DFT results

optB86b-vdW gives tin at the germanium position in ordered Si0.5Ge0.5 (space group Imm2) (1 out of 16) a theoretical highest occupied to lowest unoccupied eigenvalue gap of 0.000 eV.

PBE gives a neutral Au interstitial in KAuCl4 (space group P21/c) (24-atom cell) (remark: doubtful) a theoretical highest occupied to lowest unoccupied eigenvalue gap of 0.082 eV.

r2SCAN predicts that palladium ditelluride (space group Pa-3) (remark: doubtful) has a theoretical highest occupied to lowest unoccupied eigenvalue gap of 0.153 eV.

rev-vdW-DF2 predicts that the neutral tin self-interstitial in ordered Sn0.75Si0.25 (space group P-4m2) (32-site supercell) has a theoretical highest occupied to lowest unoccupied eigenvalue gap of 0.000 eV.

HSE06 gives a neutral selenium-site vacancy in ordered MoSe0.5Te1.5 (space group P3m1) (24-site supercell) (remark: doubtful: the step to a band edge, which was taken from another method's bands, may not hold here) a theoretical highest occupied to lowest unoccupied eigenvalue gap of 0.000 eV.

r2SCAN predicts that Fe substituting for Ge in Zn2SiGeAs4 (space group I-4) (1 in 4) has a theoretical highest occupied to lowest unoccupied eigenvalue gap of 0.000 eV.

PBE0 gives a neutral silicon antisite on the nitrogen site (site 8 of 8) in ordered Ge0.5Si2.5N4 (space group Pm) (28-site supercell) a theoretical highest occupied to lowest unoccupied eigenvalue gap of 2.208 eV, a total spin magnetic moment of the cell of 1 μB and a maximum local spin moment of 0.262 μB.

HSEsol predicts that P substituting for O in layered LiCoO2 (space group R-3m) (1 in 14) has a theoretical highest occupied to lowest unoccupied eigenvalue gap of 1.546 eV, a total spin magnetic moment of the cell of 1 μB and a maximum local spin moment of 0.217 μB.

HSE06 predicts that hexagonal-diamond germanium has a theoretical highest occupied to lowest unoccupied eigenvalue gap of 0.115 eV.

PBEsol predicts that a neutral phosphorus antisite on the osmium site in marcasite-type osmium diphosphide (space group Pnnm) (24-site supercell) has a theoretical highest occupied to lowest unoccupied eigenvalue gap of 0.000 eV.

GFN1-xTB (tight binding) gives gallium at the silicon position (site 2 of 3) in ordered Ge0.375Si0.625 (space group Cmm2) (x_Ga = 2.5%) a theoretical highest occupied to lowest unoccupied eigenvalue gap of 0.000 eV.

HSE06 gives a neutral W vacancy (site 2 of 4) in W4S5Se3 (space group Pm) (24-atom cell) a theoretical highest occupied to lowest unoccupied eigenvalue gap of 0.092 eV.

optB88-vdW predicts that SrB6 (space group Pm-3m) has a theoretical highest occupied to lowest unoccupied eigenvalue gap of 0.000 eV.

rev-vdW-DF2 gives GeSb2S4 (space group R3m) a theoretical highest occupied to lowest unoccupied eigenvalue gap of 0.199 eV and a theoretical maximum bandgap in the neighbourhood of the Fermi energy of 0.209 eV.

r2SCAN+D3(BJ) predicts that phosphorus at the sulfur position (site 1 of 4) in ordered Ti0.5Zr0.5S2 (space group P-3m1) (x_P = 3.12%) has a theoretical highest occupied to lowest unoccupied eigenvalue gap of 0.000 eV.

rev-vdW-DF2 predicts that a neutral Te vacancy (next to 3 Mo) in WMoTe4 (space group P-6m2) (24-atom cell) has a theoretical highest occupied to lowest unoccupied eigenvalue gap of 0.147 eV.

HSE06 predicts that sulfur at the phosphorus position in CdPSe3 (space group R-3) (x_S = 12.5%) has a theoretical highest occupied to lowest unoccupied eigenvalue gap of 0.906 eV, a total spin magnetic moment of the cell of 1 μB and a maximum local spin moment of 0.166 μB.

PBEsol predicts that Bi substituting for Mg (next to 4 S) in Cd2Mg2S3Se (space group Pmm2) (25% Bi) has a theoretical highest occupied to lowest unoccupied eigenvalue gap of 0.000 eV.

PBE predicts that indium arsenide (space group I-4m2) (ε_biaxial = -3%, strain plane (001)) has a theoretical highest occupied to lowest unoccupied eigenvalue gap of 0.000 eV.

rev-vdW-DF2 gives Se substituting for Te (3-fold site) in SnSb2S2Te2 (space group R3m) (1 in 8) a theoretical highest occupied to lowest unoccupied eigenvalue gap of 0.113 eV.

r2SCAN predicts that a neutral Si vacancy (site 5 of 8) in Ge3Si4 (space group Cm) (42-atom cell) has a theoretical highest occupied to lowest unoccupied eigenvalue gap of 0.000 eV.

r2SCAN predicts that Hf substituting for Ta in TaNbP2 (space group Imm2) (20% Hf) has a theoretical highest occupied to lowest unoccupied eigenvalue gap of 0.000 eV.

PBEsol gives ordered RuGe0.75Si0.25 (space group R3) a theoretical highest occupied to lowest unoccupied eigenvalue gap of 0.143 eV.

HSE06@PBE predicts that nitrogen at the oxygen position (site 2 of 4) in ordered K2.5Na0.5SbO4 (space group P2) (x_N = 6.25%) has a theoretical highest occupied to lowest unoccupied eigenvalue gap of 2.716 eV, a total spin magnetic moment of the cell of 1 μB and a maximum local spin moment of 0.295 μB.